DFT results

When O-substituted BAs (F-43m, As-site dopant fraction 3.12%, dopant concentration 1.1×10²¹ cm⁻³) (periodic dopants (q = 0, site sym. mm2), undoped r2SCAN cell, w/o SOC) is calculated with DFT-r2SCAN (remark: not checked against measurements; another form is close in energy, and other methods may prefer it), the calculated mean in-gap impurity-band position ⟨EIB⟩ − E_VBM (minority spin) is 1.24 eV, the calculated E_bottom(in-gap impurity band, minority spin) − E_VBM is 0.91 eV, the calculated top of the spin-down (minority) in-gap impurity band, referenced to the valence band top is 1.41 eV, the percentage occupancy of the spin-down (minority) impurity band in the gap is 0.0 %, the percentage oxygen character of the dopant-induced in-gap band in the minority spin channel is 5 % and the contribution of the atoms neighboring O to the minority-spin in-gap impurity band is 41 %.
We ran HSE06 on r2SCAN geometries on amorphous Si2N2O with one added Y atom (charge q = +1, EF − E_VBM = Eg/2, mean of the per-cell minimum-energy sites) (remark: not checked against measurements; a learned potential made the glass; the guest binds to a flaw of the glass in some cells; the glass settled further in some cells) and found that its solution energy referenced to the isolated Y atom is -6.58 eV.
We ran PBEsol ΔSCF on HSE06 geometries on an O atom (bonded to 2 Si at 1.60 to 1.64 Å with an angle of 156°; 2.4 Å from the defect's centre; 1.5 Å into the amorphous SiO2 from the interface at the N face (000-1) of GaN) at interstitial H (charge +1; 0.1 Å into the amorphous SiO2 from the interface at the N face (000-1) of GaN) in a stack of SiO2 on polar GaN surfaces (remark: atoms' shifts narrowly missed their lab check; one small model of the interface) and found that its O 1s core-level shift relative to the same atom in the defect-free structure is 1.23 eV, its initial-state O 1s binding energy shift relative to the same atom in the defect-free structure is 1.13 eV and its final-state (screening) contribution to the O 1s binding energy shift relative to the same atom in the defect-free structure is 0.10 eV.
When amorphous TiN with one added Li atom (atom relaxed after insertion at the largest voids, unweighted mean over sites) is calculated with PBEsol on r2SCAN geometries (remark: the same calculation in r2SCAN missed its lab check; a learned potential made the glass; other atoms move most in some hops; the glass settled further at some sites; some hops end in hardly any well; an estimate, as the glass settled further at some sites; single hops understate the barrier to diffusion), the transition-state solution energy for the easiest hop, relative to bulk lithium is 0.44 eV.
When an O atom (bonded to 1 Ga and 2 Zn; 3.12 Å from the defect) at an O vacancy (charge 0; the missing O was bonded to 4 Zn; nearest metals Zn at 1.6 Å, Zn at 1.7 Å, Zn at 1.8 Å, Zn at 1.8 Å and Ga at 3.5 Å) in amorphous 1:1:4 indium-gallium-zinc oxide is calculated with DFT-r2SCAN (remark: not checked against measurements; a learned potential made the glass; with the core hole its sign may differ), the O 1s XPS binding energy shift (initial-state approximation) referenced to the mean of all O sites in the defect-free film is 0.18 eV and the initial-state O 1s core-level binding energy shift relative to the same atom in the defect-free structure is 0.02 eV.
When the gas-phase abstraction Cu(P(CH3)3)(acac) + H → Cu(CH3C(O)CHC(CH2)O)(P(CH3)3) + H2 (acac: acetylacetonate) is calculated with ωB97M-V//ωB97X-D3(BJ) (remark: this method missed its lab check on transition metals' reaction enthalpies), the heat of reaction ΔH at 298 K is -34.9 kJ mol⁻¹, the reaction Gibbs energy ΔrG at 100 °C and 1 bar is -42.0 kJ mol⁻¹, the reaction Gibbs energy ΔrG at 200 °C and 1 bar is -44.3 kJ mol⁻¹, the reaction Gibbs energy ΔrG at 300 °C and 1 bar is -46.8 kJ mol⁻¹ and the reaction Gibbs energy ΔrG at 400 °C and 1 bar is -49.4 kJ mol⁻¹.
We ran r2SCAN on HSE06 geometries on N on O's site next to N on O's site in MgO [Fm-3m] (charge +2, spin 1, about D2h symmetry, nucleus: N with 1 N at 1.30 Å and 4 Mg at 2.03 to 2.32 Å, part of the defect and with the most spin, mean of 2 alike) and found that its ¹⁴N quadrupole coupling constant e²qQ/h is 2.00 MHz and its integrated spin magnetization in the atom's Voronoi volume is 0.841 electrons.
We ran DFT-PBEsol on the band of the bend of GeH bonded to three Si (mixed with the bend of SiH bonded to four Si; 2 modes per cell) at the reacting site before the step H* + H* → H2(g) (at an adatom and the nearest rest atom (Si-H and Ge-H)) on otherwise clean Si(111)-2×2 with adatoms (cell area 1.5 nm²) (remark: not checked against measurements; rough, from few k-points) and found that its per-cell infrared absorption intensity summed over x and y in the surface plane is 810 km/mol.
We ran r2SCAN+rVV10 on the reaction Zr-O + H2S → Zr-SH + H-O of one molecule with one Zr-O bond in ZrO2 in non-crystalline form (single typical site: bond length 2.04 Å, Zr under attack with 6 O neighbors, departing O with 3 Zr neighbors and angles to the bond of 106° and 142°) (remark: a learned potential made the glass) and found that its calculated zone-centre energy gap of the cell prior to the molecule's arrival is 4.16 eV and its calculated Γ-point band gap of the supercell in the pre-reaction complex is 3.67 eV.
We ran DFT-r2SCAN on an O atom (bonded to 3 Ga and 1 Zn; to 2 Ga and 1 Zn without the defect; 3.86 Å from the defect) at interstitial H (charge +1; as a hydroxyl; nearest metals Ga at 2.4 Å, Ga at 2.4 Å, Zn at 2.5 Å, Zn at 2.6 Å and Zn at 2.9 Å) in amorphous Ga-Zn-O with Ga:Zn = 1:1 (remark: such values missed their lab check; a learned potential made the glass) and found that its oxygen-17 quadrupolar coupling C_Q is 3.28 MHz and its EFG asymmetry parameter η is 0.23.
We ran PBEsol on rescaled r2SCAN geometries on a free-standing 0.46 nm diameter [110] nanowire of Al2Sc [Fd-3m] (5 atoms per repeat, as Al3Sc2) (remark: this method missed its lab check on elements' work functions) and found that its Φ is 3.54 eV.
When an O atom (bonded to 3 Ga and 1 Zn; 3.59 Å from the defect) at an O vacancy (charge +2; the missing O was bonded to 3 Ga; nearest metals Ga at 2.7 Å, Ga at 2.7 Å, Ga at 3.3 Å, Zn at 3.3 Å and Ga at 3.3 Å) in amorphous Ga-Zn-O with Ga:Zn = 2:1 is calculated with DFT-r2SCAN (remark: such values missed their lab check; a learned potential made the glass), the oxygen-17 quadrupolar coupling C_Q is 4.65 MHz and the EFG asymmetry parameter η is 0.89.
When a heterobilayer of SnSSe over ZrS2, stacked AbC AcB, with atomic planes Se, Sn, S from the bottom up in the upper layer (stacking written from the bottom layer up, anion sites capitalized, lattice mismatch fully accommodated by strain) is calculated with rev-vdW-DF2 (remark: not checked against measurements; sensitive to the choice of valence shells), the vertical separation between the closest atomic planes of neighboring layers is 2.991 angstrom.
We ran rev-vdW-DF2 on an ordered monolayer of the sulfonic acid C8H18O3S (R-SO3H → RSO3* + H*, R = octyl, H* on a surface anion) on clean (110) facet of RuO2 (3.4 molecules/nm², 2 per cell) (remark: not checked against measurements; r2SCAN+rVV10's magnetism here may be an artefact) and found that its work function of the surface without the monolayer is 5.68 eV.
We ran PBE0-D3(BJ)/SMD//B3LYP-D4 with 12 explicit outer waters on the proton dissociation step [Ce(HO2)(H2O)7]^3+ <=> [Ce(O2)(H2O)7]^2+ + H^+ in water (ligand, in any protonation state: peroxide) (remark: the same calculation in ωB97M-V/SMD missed its lab check; the method's mean absolute error on like measurements is 2.2 log units) and found that its negative base-10 logarithm of the acid dissociation constant at 25 °C is -3.0.
We ran DFT-r2SCAN on an O vacancy with added H near the interface of orthorhombic Hf0.5Zr0.5O2(100) on amorphous Al2O3 (0.7 Å into the amorphous Al2O3 from interface 1) (remark: one site in one model; a lower structure may be missing; not checked against measurements) and found that its binding energy (positive if bound) relative to interstitial H 5.4 Å into the amorphous Al2O3 (Fermi level at mid-gap of orthorhombic Hf0.5Zr0.5O2) is -0.09 eV.
When a struck P lattice atom in indium phosphide (InP) [F-43m] (144-atom simulation box at 0 K, individual trajectory at recoil energy 15.7 eV, 4 bonded In neighbours, impulse along [-0.08 -1 -0.75] at 33° to the direction towards one of them, P atom 4.1 Å forward along the recoil axis and 0.7 Å off it) is calculated with r2SCAN molecular dynamics, the kinetic energy of the primary knock-on atom at 3.42 fs is 15.07 eV, the kinetic energy of the primary knock-on atom at 5.77 fs is 13.83 eV, the kinetic energy of the primary knock-on atom at 8.23 fs is 11.82 eV, the kinetic energy of the primary knock-on atom at 12.41 fs is 8.27 eV, the kinetic energy of the primary knock-on atom at 17.25 fs is 7.80 eV and the kinetic energy of the primary knock-on atom at 26.49 fs is 8.65 eV.
When the reaction Cu(P(CH3)3)(acac)* → Cu(acac)* + P(CH3)3* on Al-terminated θ-CuAl2(001) precovered with 5.5 C2H5 per nm² (1.83 nm² cell, acac: acetylacetonate) is calculated with rev-vdW-DF2 (remark: this method missed its lab check on clean surfaces' barriers; the surface itself rearranges; the layer rearranges into a higher form than its reference, and a lower one may exist; a lower path, on which other bonds change too, may exist; any barrier to entering the layer is left out), the Ea,app (from the gas-phase reactant) is -0.11 eV.
We ran DFT-PBEsol on interfacial Mg in the Ru(0001)/Ti-TiN(111) coincidence interface (Ti-terminated TiN) (area per solute 1.01 nm², supercell with 16:13 surface cells, rotation angle 13.9°, in-plane strains in TiN of 0.3% and 0.3%) (remark: the same calculation in r2SCAN missed its lab check; an idealized interface, with no sites tried inside the TiN; the conductor would break within itself first) and found that its Rice-Wang change in work of separation per solute atom, solute on the TiN fracture surface (negative if embrittling) is -0.98 eV.
We ran RPBE on r2SCAN geometries on La migration by the vacancy mechanism in MoC [P-6m2] (on Mo's site, paired with a vacancy of Mo, rich limits set by the pure elements or spontaneous vacancies, ignoring other compounds) (remark: the same calculation in r2SCAN missed its lab check; diffusion in real samples may be far faster) and found that its activation energy of diffusion with equilibrium vacancies, Mo-rich is 7.10 eV and its activation energy of diffusion with equilibrium vacancies, C-rich is 6.73 eV.
We ran RPBE//rev-vdW-DF2 on the reaction Ru(C2H5)Cp(CO)2* → Ru(cyclo[CCHCHCHCH])(C2H5)(CO)2* + H* on Ru(10-15) precovered with 8.9 CO per nm² (1.69 nm² cell) (remark: the barrier may be far too high, as the path may not begin at the reactant's lowest pose; it binds differently on the clean surface) and found that its coverage-induced shift of the transition-state energy from its clean-surface value, both relative to the gas phase is 3.55 eV.
We ran optB86b-vdW on r2SCAN geometries on a Ta atom occupying a Ti lattice site in titanium carbide (TiC) [Fm-3m] (remark: not checked against measurements) and found that its solution energy of Ta relative to bulk Ta and bulk Ti is -0.04 eV.
We ran HISS on a Ga dangling-bond centre with two As and one O neighbours near the interface of Al2O3 and cation-terminated In0.5Ga0.5As(001) (0.5 Å into the In0.5Ga0.5As from interface 2, the lower cation-terminated (001) face of In0.5Ga0.5As against Al2O3, total charge 0, reaction: Ga-H + HCl → Ga-Cl + H2) (remark: one path at one site in one model; an end point may not be fully relaxed; not checked against measurements) and found that its reaction energy from isolated reactants to isolated products is -0.90 eV.
When titanium oxide (TiO2) [I41/amd] (anatase, [100] shear on (011) under otherwise stress-free conditions) is calculated with DFT-r2SCAN, the shear-induced dilatation at 1.4% shear strain is 0.0 %, the shear-induced dilatation at 3.5% shear strain is 0.0 %, the shear-induced dilatation at 7% shear strain is -0.1 %, the shear-induced dilatation at 10.5% shear strain is -0.1 %, the shear-induced dilatation at 12.2% shear strain is -0.2 % and the shear-induced dilatation at 14% shear strain is -0.3 %.